DFT results

CdMgZnS3 (space group Cc) by OFR2 (remark: doubtful: it includes the strain energy of another functional's geometry) → excess enthalpy over a mechanical mixture of Cc CdZn₂S₃ and Cc CdMg₂S₃ 3.360 meV per atom